First-principles data

Calculations on RbAgGaF6 (C2, no. 5) with PBEsol yield a ΔEf of -2.2 eV per atom.
Calculations on RbNa2As (Fm-3m, no. 225) with RPA@r2SCAN (remark: doubtful: it includes the strain energy of another functional's geometry) yield a ΔEf of -0.5 eV per atom.
With TM, we obtain for GaAl2Sb3 (Imm2, no. 44) a ΔEf of -0.1 eV per atom.
Calculations on B4AlPSb4 (R3m, no. 160) with PET-MAD-S 1.6 (machine-learned potential) yield a ΔEf of 0.3 eV per atom.
With r2SCAN+rVV10, we obtain for YCd2SbO6 (R3) a ΔEf of -2.1 eV per atom.
With r²SCAN, we obtain for Mg2B3 (C2/m, no. 12) a ΔEf of 0.6 eV per atom.
Calculations on LaCdSi2 (P-3m1, no. 164) with RPA@r2SCAN yield a ΔEf of -0.3 eV per atom.
Calculations on Zr6CO5 (P4/mmm, no. 123) with r²SCAN yield a ΔEf of -2.3 eV per atom.
Calculations on Ga4C3 (R-3m, no. 166) with RPA@r2SCAN yield a ΔEf of 0.4 eV per atom.
Calculations on YCu4Si2 (I4/mmm, no. 139) with r²SCAN yield a ΔEf of -0.2 eV per atom.
Calculations on ScWB2 (Amm2, no. 38) with r2SCAN+D3(BJ) yield a ΔEf of -0.6 eV per atom.
Calculations on Sc4AuAg3 (P4/mmm) with PBEsol yield a ΔEf of -0.4 eV per atom.
With HSE06, we obtain for LaAlGe (P-6m2, no. 187) a ΔEf of -0.8 eV per atom.
Calculations on ordered TiMo0.5W0.5Ge2Si2 (C222, no. 21) with LAK (remark: doubtful: it includes the strain energy of another functional's geometry) yield a ΔEf of -0.1 eV per atom.
With HSE06, we obtain for CrMo2Si (Ama2, no. 40) a ΔEf of 0.0 eV per atom.
With rev-vdW-DF2, we obtain for Li2GeSe3 (Imm2, no. 44) a ΔEf of -0.8 eV per atom.
Calculations on LiZnH3 (R-3c) with HSE06 yield a ΔEf of -0.1 eV per atom.
Calculations on CsKTlTaSe4 (I222) with r²SCAN yield a ΔEf of -1.1 eV per atom.
Calculations on Sc2SiO5 (I41/amd, no. 141) with r²SCAN yield a ΔEf of -3.5 eV per atom.
With r²SCAN, we obtain for Y2InCu3O6 (C2/m) a ΔEf of -2.2 eV per atom.
Calculations on MgLaMn2Al (I-4m2, no. 119) with HSE06 (remark: doubtful: it relaxed to a cell whose proportions differ from the given one's by over 8%) yield a ΔEf of 0.0 eV per atom.
Calculations on Ca3InAsO3 (P63/mmc, no. 194) with r²SCAN yield a ΔEf of -1.8 eV per atom.
Calculations on ordered Cs0.5K0.5CdCl2Br (I4/mmm, no. 139) with GAM yield a ΔEf of -1.4 eV per atom.
Calculations on ordered Mg2In0.5Ga0.5NbN4 (Pm, no. 6) with PBEsol yield a ΔEf of -0.8 eV per atom.